Calculated properties

ordered Sn$_{0.4}$Ge$_{0.6}$Te (C2/m) was studied in MACE-MPA-0 (machine-learned potential), where its E$_f$ equals -0.18 eV atom⁻¹.